Simulation summary

crystal & space group & case & theory & remark & formation energy [eV/atom] \\
\hline
tetragonal strontium magnesium molybdate & - & - & LDA & doubtful: it includes the strain energy of another functional's geometry & -3.0 \\
RuIrGeSi & No. 31 & - & WC & doubtful: it includes the strain energy of another functional's geometry & -0.5 \\
ordered Ba$_{0.5}$Sr$_{0.5}$HfO$_3$ & No. 225 & - & r²SCAN & doubtful: it includes the strain energy of another functional's geometry & -3.7 \\
ordered Hg$_{0.5}$Zn$_{0.5}$S & No. 156 & - & LDA & - & -0.6 \\
half-Heusler YNiBi & F-43m & - & GGA-PBE & - & -0.7 \\
magnesium hafnate & No. 155 & - & GGA-PBEsol & - & -3.3 \\
YAl3N4 & Cmmm & - & LDA & doubtful: it includes the strain energy of another functional's geometry & -1.5 \\
ordered WS$_{1.25}$Se$_{0.75}$ & No. 6 & ordered Pm structure with 35% unlike-atom pairs & PBE+D3(BJ) & - & -0.8 \\